crystal	space group	case	method	remark	result
monoclinic intermetallic Au4Sn2Bi3(001) surface	C2/m	8.1 Å thick film	r2SCAN meta-GGA	doubtful	D(E) averaged from about 0.2 eV below to about 0.2 eV above E_F 0.388 states/eV per atom
monoclinic ordered Ge2.5Si1.5C3	Cm	aluminum replacing germanium (Al_Ge) (site 5 of 5), 1/20 substitution	r2SCAN meta-GGA	-	lattice constant a 23.72 Å; b-axis lattice constant 3.239 Å; c 4.764 Å; average distance from the dopant site to its 2 nearest neighbors 1.981 Å; lattice volume change on a per-atom basis 0.014 %
Zr2Cu2GeSiP2	P-4m2	neutral Zr interstitial, 32-atom cell, from the pure elements	HSE06 hybrid DFT	doubtful: it includes the strain energy of another functional's geometry	formation enthalpy 5.07 eV
MoSi2-type AlAu2	-	indium replacing aluminum (In_Al), 1/9 substitution	HSE06 hybrid DFT	-	energy of substitution 0.84 eV
hexagonal intermetallic CaAu2In(10-10) surface	P63/mmc	12.2 Å thick film	r2SCAN+SOC	-	D(E) averaged from about 0.2 eV below to about 0.2 eV above E_F 0.468 states/eV per atom
rhombohedral tantalum tungsten carbide (Ta3WC3)	R3m	neutral vacant tantalum site (Va_Ta) (site 2 of 3), 28-atom host supercell	DFT-LDA	-	D(E) averaged from about 0.4 eV below to about 0.4 eV above E_F 0.387 states/eV per atom
GeSe2	I-42d	Ti substituting for Ge, 1 in 16	DFT (PBEsol)	-	energy of substitution -1.59 eV
Rb2SiAs2	Ibam	neutral Si interstitial, 30-atom cell	DFT (PBEsol)	-	theoretical largest eigenvalue gap in the neighborhood of the Fermi level 0.977 eV; theoretical E_gap (HOMO-LUMO) 0.977 eV
cubic barium ruthenium indium oxide (Ba2RuInO6)	Fm-3m	mercury replacing indium (Hg_In), 1/4 substitution	DFT (PBEsol)	not the ground state	energy of substitution 3.95 eV
tetragonal Ba2TeH2(101) surface	I4/mmm	12.4 Å thick film	r2SCAN meta-GGA	-	specific surface energy 0.53 J/m^2
hexagonal intermetallic SrPt3Al2	P6/mmm	-	r2SCAN meta-GGA	-	D(E) averaged from about 0.4 eV below to about 0.4 eV above E_F 0.295 states/eV per atom
orthorhombic intermetallic Sr2Ir3AuGa4	C222	aluminum replacing gallium (Al_Ga) (site 1 of 3), 1/12 substitution	r2SCAN meta-GGA	-	energy of substitution -0.36 eV